{"formula": "W2Se3Te", "sg": "P3m1", "xc": "optB88-vdW", "remark": "doubtful: it includes the strain energy of another functional's geometry", "formation energy from the elements [eV/atom]": -0.4}
{"formula": "AgAu2N", "sg": "P4/mmm, no. 123", "xc": "SevenNet-0 (machine-learned potential)", "formation energy from the elements [eV/atom]": 0.7}
{"formula": "SnSi2Ge3", "sg": "Cm, no. 8", "case": "Cm site ordering", "xc": "PBE+SOC", "remark": "doubtful: it includes the strain energy of another functional's geometry", "formation energy from the elements [eV/atom]": 0.1}
{"formula": "Sc4In3N7", "sg": "R-3m", "case": "R-3m order with 14% unlike pairs", "xc": "PET-MAD-S 1.6 (machine-learned potential)", "formation energy from the elements [eV/atom]": -1.2}
{"formula": "ScTiIr4", "sg": "F-43m", "xc": "DFT (PBE)", "remark": "doubtful: it includes the strain energy of another functional's geometry", "formation energy from the elements [eV/atom]": -0.5}
{"formula": "Li4MnF7", "sg": "F-43m, no. 216", "xc": "DFT (PBE)", "formation energy from the elements [eV/atom]": -2.8}
{"formula": "InGaAl2Sb4", "sg": "P1, no. 1", "case": "P1 configuration, 50% heteroatomic pairs", "xc": "LAK", "remark": "doubtful: it includes the strain energy of another functional's geometry", "formation energy from the elements [eV/atom]": -0.3}
{"formula": "Sc5Al3N8", "sg": "P-6m2, no. 187", "xc": "MACE-MPA-0 (machine-learned potential)", "formation energy from the elements [eV/atom]": -1.6}
{"formula": "33R-silicon carbide", "sg": "R3m, no. 160", "xc": "DFT (PBE)", "formation energy from the elements [eV/atom]": -0.3, "lab value": "SiC (cubic, beta, F-43m): formation enthalpy -65.3 kJ/mol (298.15 K)"}
{"formula": "Ge2CO6", "sg": "C2, no. 5", "xc": "DFT-LDA", "formation energy from the elements [eV/atom]": -1.7}
{"formula": "LuBiSc2O6", "sg": "R32", "xc": "PW91", "formation energy from the elements [eV/atom]": -3.0}
{"formula": "ScSi2TaO8", "sg": "I-4m2, no. 119", "xc": "DFT (PBEsol)", "formation energy from the elements [eV/atom]": -3.1}
{"formula": "Ti3Mn3InAs", "sg": "Amm2", "xc": "PET-OMat-S (machine-learned potential)", "formation energy from the elements [eV/atom]": -0.1}
{"formula": "AlVC2", "sg": "R3m, no. 160", "xc": "PET-MAD-S 1.6 (machine-learned potential)", "formation energy from the elements [eV/atom]": 0.0}
{"formula": "Pb3MgO4", "sg": "P4/mmm, no. 123", "xc": "SevenNet-0 (machine-learned potential)", "formation energy from the elements [eV/atom]": -1.3}
{"formula": "Cr6Ni16Si7", "sg": "Fm-3m, no. 225", "xc": "DFT (PBE)", "formation energy from the elements [eV/atom]": -0.3}